Simulation summary

| crystal | symmetry | case | theory | remark | result | measured |
|---|---|---|---|---|---|---|
| orthorhombic Tl2TiO5 | Pnma, No. 62 | - | r2SCANh | - | net magnetic moment μ 0.00 μ_B/atom | - |
| monoclinic niobium(V) oxide | C2/c, No. 15 | - | r2SCAN+rVV10 | - | net magnetic moment μ 0.00 μ_B/atom | - |
| monoclinic Si2O3S | P21, No. 4 | - | derived from diffusion Monte Carlo on cohesion (with LDA's fixed nodes) and from the RPA on formation and cohesion (on r2SCAN's orbitals) | - | RPA underestimation of the cohesive energy 0.29 eV per atom | - |
| Ti2RuO6 | Cmmm | - | r2SCAN+U | - | maximum magnetic moment on an individual atom 1.04 μ_B; saturation magnetisation μ_0M_s 0.00 T; absolute spin polarisation at the Fermi level 0.00 % | - |
| monoclinic Mg2Fe2Se5 | C2/m, No. 12 | - | r2SCAN+rVV10 | - | average volume per atom 20.8 Å³ per atom | - |
| orthorhombic Ti5Cu8Ga3 | Pmmm, No. 47 | - | r²SCAN | - | average volume per atom 13.6 Å³ per atom | - |
| Cr3Ni3Pd | Cmmm | - | r²SCAN | - | maximum magnetic moment on an individual atom 2.95 μ_B; saturation magnetisation μ_0M_s 0.14 T; absolute spin polarisation at the Fermi level 4 % | - |
| orthorhombic CaTiNb2N5 | Cmcm, No. 63 | - | r²SCAN | - | net magnetic moment μ 0.00 μ_B/atom | - |
| monoclinic Sr2Ag2O3 | C2/m, No. 12 | - | r²SCAN | - | calculated density 5.96 g/cm3; E_compound − E_competing phases 120 meV/atom; cohesive energy Ec 4.24 eV per atom | - |
| MnPd4 | I4/m | - | r²SCAN | - | bulk modulus B 166 GPa | - |
| orthorhombic ScAl3C3 | Pnma, No. 62 | - | HSE06 | - | theoretical minimum direct band gap 1.02 eV | - |
| tetragonal YMgFe2 | P4mm, No. 99 | - | r²SCAN | the magnetic order is undecided | maximum magnetic moment on an individual atom 2.97 μ_B; saturation magnetisation μ_0M_s 0.77 T; absolute spin polarisation at the Fermi level 63 %; energy of the lowest non-ferromagnetic order relative to the ferromagnetic state 0.0 meV per magnetic atom | - |
| trigonal KBiIrO6 | P312, No. 149 | - | r²SCAN | the magnetic order is undecided | net magnetic moment μ 0.00 μ_B/atom | - |
| tetragonal Ti3Mn2 | I4/mmm, No. 139 | - | r2SCAN+rVV10 | - | maximum magnetic moment on an individual atom 1.23 μ_B; saturation magnetisation μ_0M_s 0.06 T; absolute spin polarisation at the Fermi level 81 % | - |
| Li3FeN2 | I-42d | - | r²SCAN | - | average volume per atom 9.0 Å³ per atom | - |
| tetragonal Fe4Al9 | I4/mmm, No. 139 | - | r²SCAN | - | net magnetic moment μ 0.00 μ_B/atom | - |
| trigonal MgSc2GaZrN5 | P3m1, No. 156 | - | r²SCAN | - | E_form -1.58 eV per atom | - |
| monoclinic silver thiogallate | P2/m, No. 10 | (1 0 0) face | r²SCAN | - | surface formation energy 0.19 J/m2 | - |
| orthorhombic strontium peroxide | Cmmm, No. 65 | - | HSE06 | - | theoretical energy band gap 4.75 eV | - |
| rhombohedral Ti3Ru2Os2Sb2 | R-3m, No. 166 | - | r²SCAN | - | average volume per atom 18.7 Å³ per atom | - |
| tetragonal Zn9Be2Mn2As2Te10 | P-4m2, No. 115 | - | r2SCAN+rVV10 | - | shear modulus G 29 GPa; Young's modulus E 73 GPa | - |
| rhombohedral NaAlGe3O8 | R-3m, No. 166 | - | HSE06 | - | theoretical minimum direct band gap 4.75 eV; calculated density 4.83 g/cm3; E_compound − E_competing phases 178 meV/atom | - |
| trigonal bismuth niobate | P32, No. 145 | - | r²SCAN | - | theoretical energy band gap 3.83 eV | BiNbO4 (phase not stated): band gap = 2.6 eV |
| trigonal W3SiN5 | P-3, No. 147 | - | r²SCAN | - | calculated density 11.13 g/cm3; E_compound − E_competing phases 18 meV/atom; cohesive energy Ec 6.56 eV per atom; electronic density of states at the Fermi level N(EF) 0.04 per eV per atom | - |